Calculated properties

Task: estimate the RPBE on rescaled rev-vdW-DF2 geometries result for the Mo_Ru defect 2.2 Å beneath the CsCl-type RuSi(110) surface with mixed Ru/Si termination (remark: the same calculation in rev-vdW-DF2 missed its lab check on pure metals).
Answer: energy to replace one ruthenium atom with molybdenum using the elemental solids as reservoirs 1.40 eV and impurity segregation energy, E(this site) − E(same site type 4.2 Å deep) 0.29 eV

Q: What does BEEF-vdW on rescaled rev-vdW-DF2 geometries give for the B_Zr defect 4.3 Å beneath the Si-terminated (021) surface of ZrSi2 (axes c < a < b, B relaxes off the site) (remark: the same calculation in rev-vdW-DF2 missed its lab check on pure metals; metastable, as a structure with a displaced host atom lies lower)?
A: The substitution energy E_sub with BH3 gas minus 3/2 H2 as the B reservoir and solid Zr as the Zr reservoir is 4.24 eV.

Task: estimate the rev-vdW-DF2 result for one As atom filling a single Si vacancy 2.5 Å beneath the Ni/Si-terminated (111) facet of NiSi (indexed with b < a < c) (remark: this method missed its lab check on pure metals).
Answer: substitution energy E_sub with AsH3 gas minus 3/2 H2 as the As reservoir and solid Si as the Si reservoir -0.15 eV and impurity segregation energy, E(this site) − E(same site type 4.9 Å deep) 0.00 eV

Q: What does RPBE on rescaled rev-vdW-DF2 geometries give for Ga in place of one Ir atom 2.2 Å below the Ir(111) surface (remark: the same calculation in rev-vdW-DF2 missed its lab check on pure metals)?
A: The substitution energy E_sub with GaH3 gas minus 3/2 H2 as the Ga reservoir and solid Ir as the Ir reservoir is -1.70 eV and the impurity segregation energy, E(this site) − E(same site type 4.4 Å deep) is -0.40 eV.

Q: What does BEEF-vdW on rescaled rev-vdW-DF2 geometries give for Pt in place of one Si atom in the top plane of the Si-terminated hexagonal MoSi2(10-11) surface (remark: the same calculation in rev-vdW-DF2 missed its lab check on pure metals)?
A: The energy to replace one silicon atom with platinum using the elemental solids as reservoirs is 0.39 eV and the impurity segregation energy, E(this site) − E(same site type 4.5 Å deep) is -1.03 eV.

Q: What does BEEF-vdW on rescaled rev-vdW-DF2 geometries give for the Cu_Mo defect 2.4 Å beneath the Si-terminated (110) surface of Mo3Si (remark: the same calculation in rev-vdW-DF2 missed its lab check on pure metals)?
A: The energy to replace one molybdenum atom with copper using the elemental solids as reservoirs is 1.38 eV and the impurity segregation energy, E(this site) − E(same site type 4.1 Å deep) is -0.37 eV.

Task: estimate the BEEF-vdW on rescaled rev-vdW-DF2 geometries result for Mg in place of one Al atom 4.3 Å below the Al/Rh-terminated RhAl(110) surface (remark: the same calculation in rev-vdW-DF2 missed its lab check on pure metals).
Answer: energy to replace one aluminum atom with magnesium using the elemental solids as reservoirs 0.74 eV

Task: estimate the rev-vdW-DF2 result for P_Al in RuAl(110) (Al/Ru-terminated, site depth 2.1 Å) (remark: this method missed its lab check on pure metals).
Answer: substitution energy E_sub with PH3 gas minus 3/2 H2 as the P reservoir and solid Al as the Al reservoir -0.49 eV and impurity segregation energy, E(this site) − E(same site type 4.2 Å deep) -0.03 eV

Task: estimate the r²SCAN+rVV10 on rescaled rev-vdW-DF2 geometries result for C substituting for one W atom at a depth of 1.5 Å in W(100) (C displaced from the lattice site after relaxation) (remark: the same calculation in rev-vdW-DF2 missed its lab check on pure metals; metastable, as a structure with a displaced host atom lies over 1 eV lower).
Answer: formation energy of substitutional C at the W site with respect to CH4(g) − 2 H2(g) and W(s) 2.00 eV and impurity segregation energy, E(this site) − E(same site type 4.6 Å deep) -2.62 eV

Task: estimate the r²SCAN+rVV10 on rescaled rev-vdW-DF2 geometries result for Ir in place of one Si atom 6.1 Å below the Si-terminated CoSi2(111) surface (remark: the same calculation in rev-vdW-DF2 missed its lab check on pure metals; the thin clean slab is slightly more stable with its upper planes slid).
Answer: energy to replace one silicon atom with iridium using the elemental solids as reservoirs 0.41 eV

Q: What does rev-vdW-DF2 give for Sb substituting for one Al atom at a depth of 4.7 Å in Al(111) (remark: this method missed its lab check on pure metals)?
A: The substitution energy E_sub with SbH3 gas minus 3/2 H2 as the Sb reservoir and solid Al as the Al reservoir is -0.46 eV.

Q: What does r2SCAN meta-GGA give for Al on W's site in amorphous W2N (mean over sites) (remark: not checked against measurements; a learned potential made the glass)?
A: The site-substitution energy against elemental bulk Al and W is -0.67 eV.